Computed values

L12 Pt$_{3}$Fe (111) surface (space group Pm-3m, cubic), 8.9 Å thick
functional: PET-OMat-S (machine-learned potential)
remark: not the ground state
specific surface energy: 1.59 J/m²

monoclinic Mo$_{2}$CoS$_{4}$ (100) surface (space group C2/m, monoclinic), 11.0 Å thick
functional: PBEsol
specific surface energy: 2.64 J/m²

CoFe (space group Cmmm), (100) surface, 6.9 Å film
functional: EAM (force field)
specific surface energy: 2.00 J/m²

Cu3Au-type NaPb$_{3}$ (111) surface, 16.8 Å thick
functional: PBEsol
specific surface energy: 0.42 J/m²

FeB-type YPt (100) surface (space group Pnma, orthorhombic), 10.4 Å thick
functional: r2SCAN
remark: doubtful: it includes the strain energy of another functional's geometry
specific surface energy: 1.42 J/m²

rhombohedral GaAlPSb (11-20) surface (space group R3m, rhombohedral), 4.1 Å thick
functional: MACE-MPA-0 (machine-learned potential)
specific surface energy: 0.43 J/m²

NiAs-type chromium antimonide (10-10) surface, 10.3 Å thick
functional: PET-OMat-S (machine-learned potential)
specific surface energy: 0.89 J/m²

tetragonal Ti$_{2}$NbN$_{3}$ (001) surface (space group I4/mmm, tetragonal), 12.8 Å thick
functional: r2SCAN
specific surface energy: 1.55 J/m²

ScIn2N3 (space group Cmc21), (100) surface, 5.3 Å film
functional: PBE
specific surface energy: 1.34 J/m²

Co2GeSi (space group P21), (100) surface, 9.0 Å film
functional: PBE
remark: doubtful: it includes the strain energy of another functional's geometry
specific surface energy: 1.41 J/m²

orthorhombic Si$_{3}$CSn$_{2}$ (100) surface (space group Imm2, orthorhombic), 11.2 Å thick
functional: PBEsol
specific surface energy: 0.61 J/m²

Ga4AlAs4Sb (space group Cm), (010) surface, 4.1 Å film
functional: PBEsol
specific surface energy: 0.55 J/m²

rhombohedral Cd$_{3}$Zn$_{2}$S$_{3}$Se$_{2}$ (11-20) surface (space group R3m, rhombohedral), 4.1 Å thick
functional: PET-OMAD-S (machine-learned potential)
specific surface energy: 0.34 J/m²

AuAg3 (space group P63/mmc), (0001) surface, 4.8 Å film
functional: PW91
remark: doubtful: it includes the strain energy of another functional's geometry
specific surface energy: 0.71 J/m²

monoclinic Ni$_{3}$Al$_{4}$ (001) surface (space group C2/m, monoclinic), 4.6 Å thick
functional: AM05
remark: doubtful: it includes the strain energy of another functional's geometry
specific surface energy: 1.76 J/m²

orthorhombic TaNbW$_{2}$Si$_{8}$ (010) surface (space group Cmm2, orthorhombic), 12.0 Å thick
functional: PET-OMat-S (machine-learned potential)
specific surface energy: 2.03 J/m²

monoclinic TaP$_{2}$ (tantalum diphosphide) (space group C2/m, monoclinic), (100) slab, 3.9 Å thick
functional: PET-OMat-S+D3(BJ) (machine-learned potential)
specific surface energy: 2.59 J/m²

orthorhombic NaLiAl$_{2}$Se$_{4}$ (100) surface (space group C222$_{1}$, orthorhombic), 9.1 Å thick
functional: PBEsol
specific surface energy: 0.93 J/m²

low cristobalite (silica), (001) slab, 10.7 Å thick
functional: PBE
specific surface energy: 1.88 J/m²
expt.: SiO2 (amorphous): mean surface energy 0.259 J/m² (296 K, surface in air, HF solution calorimetry)

fcc iridium (110) surface (space group Fm-3m, cubic), 4.1 Å thick
functional: PET-MAD-S 1.6 (machine-learned potential)
specific surface energy: 2.93 J/m²

MoP (space group P-6m2), (11-20) surface, 6.4 Å film
functional: PET-OMat-S (machine-learned potential)
specific surface energy: 2.27 J/m²

MoCrAl (space group I4mm), (110) surface, 6.5 Å film
functional: PBE
remark: doubtful: it includes the strain energy of another functional's geometry
specific surface energy: 2.14 J/m²

rhombohedral MgZnSSe (11-20) surface (space group R3m, rhombohedral), 6.0 Å thick
functional: MACE-MPA-0 (machine-learned potential)
specific surface energy: 0.43 J/m²

rock salt scandium monosulfide (110) surface, 3.6 Å thick
functional: PBEsol
specific surface energy: 1.15 J/m²

anhydrite (calcium sulfate) (space group Cmcm, orthorhombic), (001) slab, 7.0 Å thick
functional: LDA
remark: doubtful: it includes the strain energy of another functional's geometry
specific surface energy: 0.49 J/m²

trigonal MgZnO$_{2}$ (11-20) surface (space group P3m1, trigonal), 9.8 Å thick
functional: SevenNet-l3i5+D3(BJ) (machine-learned potential)
specific surface energy: 1.43 J/m²

orthorhombic RbKS$_{3}$ (100) surface (space group Cmc2$_{1}$, orthorhombic), 14.7 Å thick
functional: PET-OMAD-S (machine-learned potential)
specific surface energy: 0.25 J/m²

NiMoP2 (space group P63/mmc), (10-10) surface, 8.7 Å film
functional: PBE
specific surface energy: 1.63 J/m²

tetragonal NiCuAl$_{2}$ (110) surface (space group P4/mmm, tetragonal), 6.1 Å thick
functional: PBEsol
specific surface energy: 1.51 J/m²

tetragonal Ti$_{4}$CS (100) surface (space group I-4m2, tetragonal), 6.7 Å thick
functional: PBE
specific surface energy: 1.11 J/m²

orthorhombic VWSi$_{4}$ (010) surface (space group Cmmm, orthorhombic), 7.8 Å thick
functional: PBEsol
specific surface energy: 2.55 J/m²

monoclinic In$_{2}$Al$_{2}$PAs$_{3}$ (010) surface (space group Cm, monoclinic), 10.3 Å thick
functional: PBEsol
specific surface energy: 0.68 J/m²